At the rev-vdW-DF2 level, the reaction [CH3][N]1[SiH2]2[N]([CH3])[C]12[CH3]* → cyclo[C(CH3)N(CH3)SiH2N(CH3)]* on Ni/Si-terminated NiSi(010) (axes b < a < c) (remark: further bonds break past the saddle) shows a breaking Si-C bond distance at the TS of 2.51 Å, a rigid-slab imaginary frequency at the first-order saddle point, given as a positive number of 322 cm^-1, a net adsorbate charge at the transition state from Bader analysis of -0.87 e and a zero-point vibrational energy correction to the forward reaction barrier of 0.00 eV.